r2SCAN run on α-In2Se3-structured GaInS2Se monolayer ordered S-Ga-Se-In-S from its bottom face, the polar form is the one with its fourfold metal below, uniform polarization reversal at fixed lattice (remark: not checked against measurements) finished: switching barrier from the polar form = 438.67 meV per 5-atom cell, E_b (reversed → polar) = 10.56 meV per 5-atom cell